Computed values

4H-SiC in P63mc, vanadium (V, which isn't a vacancy) on Si's site next to interstitial H, in its lowest form at each charge by HSE (remark: not checked against measurements) → (+2/+1) charge transition level above the VBM at -1.5% hydrostatic volume change 0.675 eV, (+2/+1) charge transition level above the VBM at +1.5% hydrostatic volume change 0.649 eV, thermodynamic transition level ε(+2/+1) relative to the valence band maximum under -2% biaxial strain in the (001) plane 0.667 eV, thermodynamic transition level ε(+2/+1) relative to the valence band maximum under +2% biaxial strain in the (001) plane 0.491 eV, CTL (+2/+1) from the valence band edge at -1% strain, [100] uniaxial loading, most favourable orientation 0.610 eV, CTL (+2/+1) from the valence band edge at +1% strain, [100] uniaxial loading, most favourable orientation 0.607 eV